{"formula": "(100)-oriented Ca6HfO8 surface", "sg": "Fm-3m", "xc": "r²SCAN", "surface energy [J/m²]": 0.84}
{"formula": "Sc6Si10O29", "sg": "P-1", "xc": "HSE06", "computed band gap [eV]": 6.48}
{"formula": "(100)-oriented RbMnZrF7 surface", "sg": "Cmcm", "xc": "r²SCAN+U+rVV10", "surface energy [J/m²]": 0.55}
{"formula": "BaScSi", "sg": "P4/nmm", "xc": "r²SCAN+rVV10", "ΔEf [eV/atom]": -0.58}
{"formula": "MgBeTeS", "sg": "R3m", "case": "temperature: 300", "xc": "r²SCAN+rVV10", "lattice thermal conductivity along the c axis at 300 K (BTE, r2SCAN) [W/m·K]": 17.87}
{"formula": "CdAsP", "sg": "P41212", "case": "temperature: 600, bands: hse06, carriers: electrons, doping: 19", "xc": "perturbation theory (r²SCAN)", "electronic dielectric constant supplied to AMSET": 9.5}
{"formula": "Os4Ga2Al2Ge3", "sg": "P-4c2", "xc": "r²SCAN", "total magnetic moment per atom [μB per atom]": 0.00}
{"formula": "Al2OSe2", "sg": "P-3m1", "xc": "HSE06", "ΔEf [eV/atom]": -1.65}
{"formula": "(01-13)-oriented Er2Hg3Ga surface", "sg": "P3m1", "xc": "r²SCAN", "surface energy [J/m²]": 1.04}
{"formula": "RbInSn3Ge2", "sg": "Cmc21", "xc": "HSE06", "computed band gap [eV]": 0.15}
{"formula": "Ge3Se4", "sg": "R-3m", "case": "start: r²SCAN", "xc": "G0W0 from r²SCAN", "hot-electron lifetime at 2 eV (G0W0) [fs]": 15.4, "inelastic mean free path of electrons at 2 eV from one-shot GW [nm]": 6.3, "G0W0 hole lifetime at 2 eV [fs]": 4.9, "inelastic mean free path (IMFP) of 2 eV holes from G₀W₀ [nm]": 2.7, "inelastic mean free path of electrons at 5 eV from one-shot GW [nm]": 1.3}
{"formula": "Co2Pt", "sg": "Cmcm", "xc": "r²SCAN", "cell volume per atom [Å^3/atom]": 12.5}
{"formula": "Cs4BaSr3As4O12", "sg": "P1", "xc": "Boltzmann equation in the hybrid HSE06", "HSE06 BTE fraction of phonon thermal conductivity arising from intermode tunneling at 300 K [%]": 50.46, "max-to-min anisotropy ratio of the phonon thermal conductivity at 300 K from HSE06 BTE calculations": 2.49, "LTC in the most thermally resistive direction at 300 K from the phonon Boltzmann equation at the HSE06 level [W/m·K]": 0.27, "HSE06-BTE average phonon linewidth normalized by frequency at 300 K [%]": 7.54, "κl,avg (HSE06, T = 300 K) [W/m·K]": 0.46}
{"formula": "Cd4BeTe5", "sg": "I-4", "xc": "phonons at Γ and the response to a field (r²SCAN+rVV10)", "DC dielectric constant specified in the AMSET settings": 10.4, "effective energy of the polar optical phonons [meV]": 21}
{"formula": "LuC", "sg": "Fm-3m", "xc": "r²SCAN", "rms group velocity of electrons at the Fermi energy [10⁵ m/s]": 6.62, "a-axis plasma frequency [eV]": 7.16, "Drude plasma frequency for E ∥ b [eV]": 7.16, "c-axis plasma energy ħω_p [eV]": 7.16}
{"formula": "D022 TaPt3", "xc": "anisotropic Eliashberg theory in PBEsol, with spin-orbit coupling", "anisotropic Eliashberg Tc with SOC [K]": 0.0}
{"formula": "ReB2-type RuB2", "measured": "RuB2 (Pmmn): density = 7.567 g/cm³ (X-ray)", "xc": "r²SCAN", "mass density [g cm⁻³]": 7.66, "energy above the lowest-energy combination of other phases [meV atom⁻¹]": 16, "cohesive energy of the solid [eV/atom]": 6.52, "density of states at the Fermi level [per eV per atom]": 0.35}
{"formula": "Lu2TeS2", "sg": "Immm", "case": "temperature: 300", "xc": "Boltzmann equation in PET-MAD, on a structure that the potential relaxed and DFT didn't", "orientationally averaged κph at T = 300 K from the BTE with MLIP force constants [W/m·K]": 3.90, "lattice thermal conductivity along the most conductive direction at 300 K from the Boltzmann transport equation with a machine-learned potential [W/m·K]": 5.67, "κL along the lowest-κ direction at 300 K (MLIP, BTE) [W/m·K]": 2.08, "max-to-min anisotropy ratio of the phonon thermal conductivity at 300 K from BTE calculations with a machine-learned force field": 2.72, "orientation-averaged phonon thermal conductivity at 300 K excluding phonon-isotope scattering (BTE with MLIP force constants) [W/m·K]": 3.94, "mean ratio of phonon linewidth to phonon frequency at 300 K from the Boltzmann equation with MLIP force constants [%]": 2.75}
{"formula": "Ba4Ca2NdAgHf8O24", "sg": "Pm", "xc": "r²SCAN", "ΔEf [eV/atom]": -3.50}
{"formula": "BaHgSn", "sg": "P63/mmc", "xc": "r²SCAN", "K0 [GPa]": 36}
{"formula": "YZnSi", "sg": "P63/mmc", "xc": "r²SCAN", "modulus of rigidity [GPa]": 71, "Young's modulus E [GPa]": 169}
{"formula": "YScO4H2", "sg": "R-3m", "xc": "r²SCAN", "mass density [g cm⁻³]": 3.74, "energy above the lowest-energy combination of other phases [meV atom⁻¹]": 136, "cohesive energy of the solid [eV/atom]": 5.72}
{"formula": "YSiHBrF3", "sg": "P2/m", "xc": "r²SCAN with independent particles and HSE06's gap, at 589 nm", "Δn at 589 nm (for hν < direct Eg)": 0.292, "refractive index n at 589 nm (below the direct band gap)": 1.76}
{"formula": "Al4Si", "sg": "I4/m", "xc": "anisotropic Eliashberg theory in r²SCAN", "anisotropic Eliashberg Tc (r2SCAN, with any spin-orbit correction) [K]": 5.6}